First-principles data

Au2NiSn in Fm-3m by DFT (LDA) -> DOS near E_F (about ±0.2 eV) 0.541 states/eV per atom, avg. Fermi velocity v_F 6.477 10⁵ m/s